compound & space group & system & theory & mean distance to the nearest neighbour [Å] & distance between the film's outermost nuclei [Å] & shortest distance between two atoms [Å] \\
\hline
CsIrS2 & P63/mmc, #194 & (11-20) slab, d_slab = 3.8 Å & r²SCAN & 2.562 & 3.408 & 2.266 \\